Simulation summary

With MS-B86bl, we obtain for a neutral Pd interstitial in BaPt4Pd8 [C2/m] (26-atom cell, from the pure elements) (remark: doubtful: it includes the strain energy of another functional's geometry) a defect formation enthalpy ΔH$_f$ of 1.46 eV.
With DFT-r2SCAN, we obtain for v$_{\mathrm{Te}}^{0}$ (site 2 of 6) in monoclinic Cd$_2$HgZn$_3$Te$_6$ [Pm, No. 6] (24-atom simulation cell, with respect to the elemental phases) a defect formation enthalpy ΔH$_f$ of 2.82 eV.
Calculations on a neutral Al-on-Mg antisite in MgRh2Al [P4/mmm] (32-atom cell, from the pure elements) with DFT-HSE06 (remark: doubtful: it includes the strain energy of another functional's geometry) yield a defect formation enthalpy ΔH$_f$ of -1.56 eV.
With DFT-HSE06, we obtain for a neutral Mg vacancy (next to 1 Ga, 10 Mg and 1 Zn) in Mg6ZnGa [C2/m] (32-atom cell, from the pure elements) (remark: doubtful: it includes the strain energy of another functional's geometry) a defect formation enthalpy ΔH$_f$ of 0.50 eV.
Calculations on Cl$_{\mathrm{Br}}^{0}$ in tetragonal RbTlClBr [P4/mmm, No. 123] (32-atom simulation cell, with respect to the elemental phases) with AM05 (remark: doubtful: it includes the strain energy of another functional's geometry) yield a defect formation enthalpy ΔH$_f$ of -0.31 eV.
Calculations on Ga$_{\mathrm{i}}^{0}$ in tetragonal AuCu$_2$GaTe$_4$ [I-42m, No. 121] (32-atom simulation cell, with respect to the elemental phases) with DFT-r2SCAN yield a defect formation enthalpy ΔH$_f$ of -0.27 eV.
Calculations on Zn$_{\mathrm{Cd}}^{0}$ in tetragonal ordered Mg$_{0.25}$Cd$_{0.5}$Zn$_{0.25}$Se [P-42m, No. 111] (32-atom simulation cell, with respect to the elemental phases) with WC (remark: doubtful: it includes the strain energy of another functional's geometry) yield a defect formation enthalpy ΔH$_f$ of 0.02 eV.
With DFT-PBEsol, we obtain for a neutral Mo vacancy (next to 4 Mo and 4 Nb) in Nb7Mo5 [Cmmm] (24-atom cell, Mo-rich) a defect formation enthalpy ΔH$_f$ of 3.72 eV.
With DFT-HSE06, we obtain for Co$_{\mathrm{Pt}}^{0}$ in trigonal Fe$_2$Co$_2$PtNi [P3m1, No. 156] (36-atom simulation cell, with respect to the elemental phases) (remark: doubtful: it includes the strain energy of another functional's geometry) a defect formation enthalpy ΔH$_f$ of -0.01 eV.
Calculations on Li$_{\mathrm{i}}^{0}$ in rhombohedral SrBiO$_3$ [R3, No. 146] (30-atom simulation cell, with respect to the elemental phases) with DFT-HSE06 (remark: doubtful: it includes the strain energy of another functional's geometry) yield a defect formation enthalpy ΔH$_f$ of -1.29 eV.
Calculations on v$_{\mathrm{Ga}}^{0}$ in rhombohedral MnRuFeGa [R3m, No. 160] (32-atom simulation cell, with respect to the elemental phases) with DFT-r2SCAN yield a defect formation enthalpy ΔH$_f$ of 2.77 eV.
Calculations on Va$_{\mathrm{Rh}}^{0}$ (site 1 of 2) in hexagonal VWRh$_6$ [P-6m2, No. 187] (24-atom simulation cell, with respect to the elemental phases) with DFT-HSE06 (remark: doubtful: it includes the strain energy of another functional's geometry) yield a defect formation enthalpy ΔH$_f$ of 2.86 eV.
Calculations on v$_{\mathrm{Mg}}^{0}$ in tetragonal MgYPd$_2$ [P4/mmm, No. 123] (32-atom simulation cell, with respect to the elemental phases) with OFR2 (remark: doubtful: it includes the strain energy of another functional's geometry) yield a defect formation enthalpy ΔH$_f$ of 2.05 eV.
Calculations on a neutral Ir-on-Ti antisite in Ti2Ir6B [P4/mmm] (36-atom cell, from the pure elements) with DFT-HSE06 (remark: doubtful: it includes the strain energy of another functional's geometry) yield a defect formation enthalpy ΔH$_f$ of 5.64 eV.
Calculations on a neutral O vacancy (site 3 of 4) in Mg7NiO8 [P4/mmm] (32-atom cell, from the pure elements) with DFT-PBEsol yield a defect formation enthalpy ΔH$_f$ of 6.67 eV.
With SevenNet-l3i5 (machine-learned potential), we obtain for v$_{\mathrm{C}}^{0}$ in hexagonal Cr$_4$AuGaC$_2$ [P-6m2, No. 187] (32-atom simulation cell, with respect to the elemental phases) a defect formation enthalpy ΔH$_f$ of 1.22 eV.
With optB88-vdW, we obtain for a neutral Ir-on-Al antisite (next to 3 Al and 3 Ir) in Ca2Ir2Al3 [C2/m] (28-atom cell, from the pure elements) (remark: doubtful: it includes the strain energy of another functional's geometry) a defect formation enthalpy ΔH$_f$ of 1.42 eV.
Calculations on a neutral Se vacancy (site 1 of 2) in a sheet of Mo2SSe2Te (36-atom cell, from the pure elements) with r2SCAN+SOC (remark: doubtful: it includes the strain energy of another functional's geometry) yield a defect formation enthalpy ΔH$_f$ of 2.93 eV.
Calculations on a neutral Pt vacancy (site 3 of 6) in Ir2Pt6GeSi7 [Pm] (32-atom cell, from the pure elements) with DFT-r2SCAN yield a defect formation enthalpy ΔH$_f$ of 1.65 eV.
Calculations on v$_{\mathrm{Y}}^{0}$ in tetragonal CaYPd$_6$ [P4/mmm, No. 123] (32-atom simulation cell, with respect to the elemental phases) with SCAN+rVV10 (remark: doubtful: it includes the strain energy of another functional's geometry) yield a defect formation enthalpy ΔH$_f$ of 5.71 eV.
With MACE-MPA-0 (machine-learned potential), we obtain for v$_{\mathrm{Si}}^{0}$ (site 1 of 2) in tetragonal NpSi$_3$ [P4/mmm, No. 123] (silicon-rich, 32 atoms/cell) a defect formation enthalpy ΔH$_f$ of 1.09 eV.
Calculations on v$_{\mathrm{Cu}}^{0}$ (site 1 of 2) in monoclinic Cu$_2$In$_2$SiS$_6$ [Cc, No. 9] (44-atom simulation cell, with respect to the elemental phases) with DFT-r2SCAN yield a defect formation enthalpy ΔH$_f$ of 0.75 eV.
With DFT-PBEsol, we obtain for v$_{\mathrm{Ti}}^{0}$ (next to 2 C and 4 N) in tetragonal Ti$_2$NbC$_2$N [I4mm, No. 107] (30-atom simulation cell, with respect to the elemental phases) a defect formation enthalpy ΔH$_f$ of 4.86 eV.
Calculations on Cu$_{\mathrm{Al}}^{0}$ (next to 9 Al and 3 Cu) in triclinic TiCuAl$_2$ [P1, No. 1] (36-atom simulation cell, with respect to the elemental phases) with DFT-PBEsol yield a defect formation enthalpy ΔH$_f$ of 0.23 eV.